First-principles data

When Nd4 O4 Se3 (space group Amm2) is calculated with r2SCAN+rVV10, the shear modulus is 33 GPa and the Young's modulus is 89 GPa.
We ran r²SCAN on Co1 Hf9 W4 (space group P63/mmc) and found that its shear modulus is 60 GPa and its Young's modulus is 160 GPa.
We ran r²SCAN on Au1 Ba1 Si3 Sr1 (space group Fmmm) and found that its shear modulus is 47 GPa and its Young's modulus is 115 GPa.
We ran r2SCAN+U on F4 Mn1 Tl1 (space group C2/c) and found that its shear modulus is 16 GPa and its Young's modulus is 42 GPa.
We ran r²SCAN on Sc5 Se3 (space group Pnma) and found that its shear modulus is 32 GPa and its Young's modulus is 85 GPa.
We ran r²SCAN on B4 Cr3 (space group Immm) (without spin polarization) and found that its shear modulus is 229 GPa and its Young's modulus is 552 GPa.
We ran r2SCAN+U on Ga1 Na1 O4 V1 (space group P2/c) and found that its shear modulus is 36 GPa and its Young's modulus is 95 GPa.
We ran r²SCAN on MgIn2N2 (space group R-3m) and found that its shear modulus is 64 GPa and its Young's modulus is 161 GPa.